Calculated properties

[rSCAN] GeSb2Te4, freestanding sheet, biaxial in-plane strain ε = +2% (remark: doubtful): conduction band minimum below the vacuum level = 4.5 eV
[HSE06@PBE] α-LiAlO2 (space group R-3m), +1% biaxial strain in the (0001) plane: calculated VBM–CBM gap = 7.7 eV
[GGA-PBE] BaPbTiSnO6 (space group P42/mmc, No. 131), [001] axis strained uniaxially by -1.6%: mean atomic volume = 13 Å³ per atom
[PET-OMAD-S (machine-learned potential)] TaNb3N4 (space group P3m1, No. 156): mean atomic volume = 11 Å³ per atom